First-principles data

N2O6Sr (space group Pa-3, #205) | rev-vdW-DF2 | E_f -1.22 eV atom⁻¹; vs experiment: formation enthalpy = -233.8 kcal/mol (298 K)
CNb2Sn MAX phase | revPBE+D3 | E_f -0.50 eV atom⁻¹